When ordered GaTe0.125Se0.875 (P3m1) is calculated with MVS, the mean electron mass is 0.52 m_e. We ran DFT-LDA on La2 O6 Pb1 Sn1 (R3) (remark: without LO-TO splitting) and found that its top optical phonon is 561 cm-1. We ran HSE06 hybrid DFT on Au1 P2 Y1 (I-4m2) and found that its density of states within about 0.2 eV of the Fermi level is 0.199 states/eV per atom and its mean Fermi velocity is 5.912 10⁵ m/s. When ordered Ba0.5Sr0.25Ca0.25O (P2/m) is calculated with r2SCAN meta-GGA, the density is 5.301 g/cm³, the mean distance to the nearest neighbour is 2.579 Å, the lattice constant a is 6.422 Å, the lattice constant b is 3.711 Å, the lattice constant c is 6.491 Å and the β of the conventional cell is 109.2 °. When Al2 C3 (C2/m) (on the lattice of Mg2C3) is calculated with MGGAC, the density of states within about 0.2 eV of the Fermi level is 0.255 states/eV per atom. We ran r2SCAN meta-GGA on ordered InAs0.2Sb0.8 (I-4m2) (remark: without LO-TO splitting) and found that its top optical phonon is 197 cm-1. We ran r2SCAN meta-GGA on scheelite yttrium orthoniobate (+0.8% biaxial strain in the (001) plane) and found that its energy relative to the unstrained cell is 1.674 meV/atom and its mean in-plane stress, positive in tension is 2.666 GPa. When ordered TlGaSe1.5Te0.5 (R3m) (+0.8% biaxial strain in the (0001) plane) is calculated with rVV10, the volume is 31 Å³/atom. When Cd3 Pb1 S4 (Cm) (+3% biaxial strain in the (100) plane) is calculated with HSE06 hybrid DFT (remark: without LO-TO splitting), the top optical phonon is 291 cm-1. We ran HSE06 hybrid DFT on Co1 Ni5 (P2/m) and found that its net moment is 1.0 μB/atom. We ran r2SCAN meta-GGA on rock-salt barium monoxide (+0.5% biaxial strain in the (001) plane) and found that its volume is 21 Å³/atom. We ran DFT (PBEsol) on N2 V1 Y1 (P63/mmc) and found that its elastic constant C44 is 156.0 GPa, its Poisson's ratio (Hill average) is 0.234, its longitudinal speed of sound in a polycrystal is 8.268 km/s, its transverse speed of sound in a polycrystal is 4.872 km/s and its elastic Debye temperature is 726.5 K. We ran MACE-MPA-0 (machine-learned potential) on Cd2Zn3Te5 (I-4m2) and found that its lowest optical phonon at the zone centre (negative if imaginary) is 30.26 cm⁻¹. We ran WC+SOC on Al2 Ga1 P3 (P3m1) and found that its calculated smallest direct gap is 2.014 eV. When NbNiGe (I4/mmm) is calculated with r2SCAN meta-GGA, the resistivity times mean free path, ρλ (along c) is 11.38 10⁻¹⁶ Ω m² and the energy relative to the P4/nmm structure is 3.56 meV/atom. When KBa2AgBr6 (R3) is calculated with r2SCAN meta-GGA, the volume is 38 Å³/atom.